Ag₂BrCl (space group P-4m2) by PBE (remark: doubtful: it includes the strain energy of another functional's geometry) -> AgBr–AgCl mixing energy (F-43m endmembers as reference) 1.766 meV per atom
Ag₄BrCl₃ (space group P-43m) by HSE06+D3(BJ) (remark: doubtful: it includes the strain energy of another functional's geometry) -> AgBr–AgCl mixing energy (F-43m endmembers as reference) 0.836 meV per atom